{"compound": "TcAg2NaF8", "space_group": "P2/m", "method": "r2SCAN+rVV10", "electron band mass [m0]": 2.60}
{"compound": "Rh3Ca2Si", "space_group": "P6_3/mmc", "method": "r²SCAN", "g(E_F) [per eV per atom]": 0.66}
{"compound": "Cs3Pu3SbS8", "space_group": "R-3m", "method": "r2SCAN+rVV10", "transport spin polarization P_t [%]": 100}
{"compound": "Ni3Mg2Sc2", "space_group": "R-3m", "method": "r²SCAN", "400–700 nm absorption cross section per volume of a sphere in water in the small-particle limit [μm²/μm³]": 22, "700–1350 nm absorption cross section per volume of a sphere in water in the small-particle limit [μm²/μm³]": 5.2}
{"compound": "AuPdCa4", "space_group": "C2/c", "method": "r²SCAN", "shortest Ca–Pd distance [angstrom]": 2.94, "shortest Ca–Au distance [angstrom]": 3.01}
{"compound": "Al2ZnRh4Ni", "space_group": "P4/mmm", "method": "r²SCAN", "interband ε_2 at 3 eV": 13, "interband ε_2 at 5 eV": 4.7}
{"compound": "ZnPdRh2O6", "space_group": "Cmmm", "method": "r²SCAN", "Zn 3d partial density of states at the Fermi level per eV per Zn atom": 0.027, "Pd 4d partial density of states at the Fermi level per eV per Pd atom": 0.50, "Rh 4d partial density of states at the Fermi level per eV per Rh atom": 1.20, "O 2p partial density of states at the Fermi level per eV per O atom": 0.32}
{"compound": "Hg2Sb3Br", "space_group": "C2/c", "method": "r2SCAN+rVV10", "E_f [eV/atom]": -0.17}